First-principles data

Within LDA, MgMnRu<sub>4</sub>Ga<sub>2</sub> in P4/mmm is found to have a volume of 13.1 Å³/atom. YSc<sub>4</sub>Mn<sub>5</sub> in P4/mmm was studied in PET-OMat-S (machine-learned potential), where its elastic constant C11 equals 40.37 GPa, its elastic constant C12 equals 48.72 GPa, its elastic constant C13 equals 28.53 GPa, its elastic constant C33 equals 66.36 GPa and its elastic constant C44 equals 39.50 GPa.